DFT results

r2SCAN predicts that a (10$\bar{1}$2)-oriented Pt$_{2}$ZrAl surface (space group No. 194) has a vacuum work function of 4.16 eV. r2SCAN predicts that a (3$\bar{1}$$\bar{2}$4)-oriented Sc$_{6}$ThHf$_{7}$N$_{14}$ surface (space group No. 148) has a vacuum work function of 1.78 eV. r2SCAN gives a (112)-oriented IrCu$_{2}$Zn$_{5}$ surface (space group No. 123) a vacuum work function of 4.77 eV. r2SCAN gives a (111)-oriented ScSiSb surface (space group No. 129) a vacuum work function of 4.45 eV. r2SCAN gives the (10-11) surface of Zr4TlC2 (space group P63/mmc) a vacuum work function of 3.55 eV. r2SCAN+D4 predicts that the (001) surface of Zr3SeS (space group P4/nmm) has a vacuum work function of 4.05 eV. r2SCAN+rVV10 predicts that a (100)-oriented RhPd$_{4}$Ga$_{2}$Ge surface (space group No. 55) has a vacuum work function of 4.61 eV. r2SCAN+rVV10 gives a (001)-oriented Pt$_{3}$Te surface (space group No. 139) a vacuum work function of 3.92 eV. r2SCAN predicts that the (112) surface of D022 HfAl3 (space group I4/mmm) has a vacuum work function of 4.07 eV. r2SCAN predicts that the (210) surface of Ca3InO (space group Pm-3m) has a vacuum work function of 2.78 eV. PBEsol gives a (20$\bar{2}$1)-oriented Pd$_{2}$HfGa surface (space group No. 194) a vacuum work function of 4.29 eV. r2SCAN predicts that a (100)-oriented Sc$_{3}$RuC$_{4}$ surface (space group No. 71) has a vacuum work function of 3.55 eV. r2SCAN gives a (011)-oriented LaPtAuSn$_{2}$ surface (space group No. 11) a vacuum work function of 3.39 eV. r2SCAN+rVV10 gives the (102) surface of CsPtGa4Sn2 (space group P4/mmm) a vacuum work function of 3.46 eV. r2SCAN predicts that a (001)-oriented HfSiAs surface (space group No. 139) has a vacuum work function of 5.41 eV. r2SCAN predicts that the (101) surface of Sr2CrWO6 (space group I4/m) has a vacuum work function of 2.89 eV. r2SCAN gives the (0001) surface of Hf5Ti2Sn2N6 (space group P-3m1) a vacuum work function of 5.04 eV. r2SCAN+rVV10 predicts that the (001) surface of CuH2S4 (space group C2/m) has a vacuum work function of 4.58 eV. r2SCAN predicts that a (112)-oriented TiZnGa$_{2}$ surface (space group No. 123) has a vacuum work function of 4.47 eV. r2SCAN predicts that the (10-17) surface of Gd4HfN5 (space group R-3m) has a vacuum work function of 2.53 eV. r2SCAN+rVV10 predicts that a (021)-oriented Na$_{2}$Ni$_{3}$Ge$_{5}$ surface (space group No. 72) (spin polarisation off) has a vacuum work function of 3.98 eV. r2SCAN gives a (010)-oriented Sc$_{5}$O$_{2}$N$_{3}$ surface (space group No. 12) a vacuum work function of 1.50 eV. r2SCAN gives a (201)-oriented BaPdPtTlIn surface (space group No. 129) a vacuum work function of 3.16 eV. r2SCAN predicts that a (10$\bar{1}$7)-oriented Fe$_{4}$CoGa$_{2}$ surface (space group No. 166) has a vacuum work function of 4.66 eV. r2SCAN gives a (01$\bar{1}$2)-oriented Co$_{5}$Ge surface (space group No. 164) a vacuum work function of 4.78 eV. r2SCAN predicts that the (021) surface of Sc2FeRu2Al (space group Cmcm) has a vacuum work function of 3.31 eV. r2SCAN gives a (101)-oriented Ni$_{8}$Al$_{2}$Si surface (space group No. 123) a vacuum work function of 4.44 eV. r2SCAN gives a (331)-oriented Heusler Pd$_{2}$MnSb surface (space group No. 225) a vacuum work function of 4.59 eV. r2SCAN gives a (010)-oriented Cs$_{2}$NiPt$_{3}$Ge$_{4}$ surface (space group No. 21) (spin polarisation off) a vacuum work function of 0.76 eV. r2SCAN gives a (021)-oriented LuPa$_{3}$N$_{4}$ surface (space group No. 65) a vacuum work function of 2.30 eV. r2SCAN predicts that a (010)-oriented epsilon-Cu$_{3}$Sn surface (space group No. 59) has a vacuum work function of 4.66 eV. r2SCAN gives the (10-12) surface of Zr30BeIn4CBi18 (space group P-31m) a vacuum work function of 3.88 eV.